{"formula": "KPbCl3", "sg": "Pnma", "xc": "r2SCAN+rVV10", "magnetic moment per atom [Bohr magnetons per atom]": 0.00}
{"formula": "AgAs4O6Br", "sg": "R3m, no. 160", "xc": "rev-vdW-DF2", "calculated energy gap [eV]": 2.07}
{"formula": "CsSb", "sg": "P212121, no. 19", "xc": "diffusion Monte Carlo on cohesion (with LDA's fixed nodes)", "DMC cohesive energy [eV atom⁻¹]": 2.29}
{"formula": "UMnB4", "sg": "Cmmm, no. 65", "xc": "DFT (r2SCAN)", "D_calc [g/cm3]": 9.61, "signed distance to the hull of all other phases (positive above) [meV atom⁻¹]": 10, "cohesive energy E_c [eV atom⁻¹]": 6.13, "D(E_F) [per eV per atom]": 0.43}